DFT results

tetragonal TiRu4Sn3 (I4/mmm, tetragonal)
functional: r²SCAN
average Bader volume per Ti atom: 9.5 Å^3
average Bader volume per Ru atom: 17.8 Å^3
average Bader volume per Sn atom: 15.3 Å^3

monoclinic BiIn3S6 (P21/m, monoclinic)
functional: r²SCAN+rVV10
average QTAIM charge of Bi: 1.40 e
average QTAIM charge of In: 1.41 e
average QTAIM charge of S: -0.94 e